monoclinic CsCoMn2O6 [C2/m] was studied in r²SCAN+U (remark: the magnetic order is undecided), where its maximum local magnetic moment equals 2.66 μB, its μ_0M equals 0.47 T and its ferromagnetic stabilization energy relative to the lowest competing magnetic order equals 0.0 meV per magnetic atom.

orthorhombic TaW4H [Cmcm] was studied in r²SCAN+D4, where its computed bandgap energy equals 0.00 eV.

orthorhombic zinc silicon arsenide (ZnSiAs2) [I2_12_12_1] was studied in HSE06 hybrid DFT, where its computed bandgap energy equals 1.62 eV. Measurements on ZnSiAs2 (I-42d) find a band gap of 1.75 eV.

Within Boltzmann equation in r²SCAN, tetragonal BePt2S3 [I-4m2] (temperature: 300) is found to have a κ_l,avg at T = 300 K (r²SCAN) of 52.0 W/m-K, a lattice thermal conductivity along the least conductive direction at 300 K (BTE, r2SCAN) of 25.03 W/m-K, a lattice thermal conductivity anisotropy ratio κ_max/κ_min at 300 K (BTE, r2SCAN) of 2.62, a mean ratio of phonon line width to phonon frequency at 300 K (DFT-BTE, r2SCAN) of 0.31 % and a relative coherence contribution to the lattice thermal conductivity at 300 K (BTE, r2SCAN) of 0.07 %.